DFT results

compound	theory	result
CHC on Mo(111)	rev-vdW-DF2	net adsorbate charge (Bader partitioning of the electron density) -1.57 e; ΔΦ_ads at an area of 1.2 nm² per adsorbate -0.02 eV; highest harmonic vibrational frequency of the adsorbate 2543 cm⁻¹
Ir(EtCp)(CO) adsorbed on Ir(111)	rev-vdW-DF2	net adsorbate charge (Bader partitioning of the electron density) 0.21 e; ΔΦ_ads at an area of 1.61 nm² per adsorbate -1.03 eV; highest harmonic vibrational frequency of the adsorbate 3161 cm⁻¹